Simulation summary

With DFT-r2SCAN, we obtain for triclinic GaSc3O6 (P1) a B0 of 187 GPa.
Calculations on MoAs2O7 (P21/c) with r²SCAN+U+rVV10 yield a net spin moment of 0.00 μB per atom.